Computed values

r2SCAN meta-GGA predicts that the 11 non-hydroxyl O atoms (those within 4 Å of the defect) at interstitial H (charge -1; as a hydroxyl; nearest metals Zn at 2.3 Å, In at 2.6 Å, In at 2.7 Å, In at 2.8 Å and Ga at 2.9 Å) in low-density amorphous structure of InGaZnO₄ at 4.75 grams per cubic centimetre (remark: not checked against measurements; a learned potential made the glass; metals trap two of the electrons, and in HSE06 such forms are almost never as stable as charge +1; includes a lasting rearrangement of the glass; without the cell's charged background, about 0.2 eV higher per unit of positive charge) has a mean initial-state O 1s binding-energy shift (relative to the same atoms without the defect) of -0.15 eV.